First-principles data

Within r2SCAN ΔSCF on r2SCAN+rVV10 geometries, a surface O atom (bonded to H and Zn; accepting an H bond from N; 0.7 Å above the adsorbate-free surface's top heavy atom) beside the adsorbed product of the step OH* + N2H4 → NHNH2* + H2O on hydroxylated (0001) surface of wurtzite ZnO with 5.6 bridging OH groups per nm² (adsorbed at a surface density of 0.92 × 10¹⁴ per cm²) (remark: the slab has an unscreened polarization field; the product may have lower forms) is found to have a screening component of the substrate-referenced oxygen 1s binding-energy shift of 1.27 eV.